| compound | symmetry | case | theory | remark | density of states within about 0.4 eV of the Fermi level [states/eV per atom] |
|---|---|---|---|---|---|
| Pt2Mo-type Ni2V | - | niobium atom occupying a vanadium lattice site, under -0.5% of biaxial strain in the (100) plane, 11.1% Nb | WC | - | 0.842 |
| Sn4As3 | R-3m | gallium atom occupying a tin lattice site (3-fold site), 1 in 16 | DFT (PBE) | doubtful: the average over energy may be far from the value at the Fermi level itself, and can even change the other way | 0.370 |
| Na3AgIn2 | Fd-3m | Pb substituting for In, 1 in 8 | DFT (PBEsol) | - | 0.343 |
| lithium | Im-3m | - | DFT (LDA) | - | 0.493 |